Simulation summary

α-cristobalite SiO2(101) with 4.9 single silanols per nm², band of the Si-O stretch of OH bonded to Si (mixed with the bend of OH bonded to Si; the lower in wavenumber of 2 such; 2 modes per cell) at the reacting site after the step O-SiH2I* + H2O → O-SiH2(OH)* + HI (earlier: SiH2I2 binds at O-H and loses I as HI), 1.6 nm² cell / rev-vdW-DF2 (remark: not checked against measurements; the product may have lower forms) / I_IR per cell (E ⊥ surface) 61 km/mol
single adsorbed indium atom on bare (0001)-oriented theta-TaN terminated by its tantalum plane / RPBE (remark: the same calculation in r2SCAN+rVV10 missed its lab check on metal adatoms) / adatom adsorption energy E_ads (gas-phase atom as zero, negative if bound) -2.649 eV
H adsorbed on clean GaN(10-10), coverage 18.3 nm⁻², reaction H(g) → H(surface), 0.99 nm² cell / HSE06//r2SCAN+rVV10 (remark: not checked against measurements; a rebuilt layer, which a real surface needn't reach) / average reaction energy from zero to this coverage -2.84 eV
orthorhombic antipolar Hf0.5Zr0.5O2 (space group No. 61, Pbca) containing magnesium on 6.25% of its cation sites and charge-balancing oxygen vacancies on 3.12% of its O sites, clamped to the polar phase's (111) plane at +2% biaxial strain, in its own lowest orientation, one quasi-random Hf15Zr15Mg2O62 cell / DFT-PBEsol (remark: not checked against measurements) / theoretical E_gap (counting any defect levels) 3.59 eV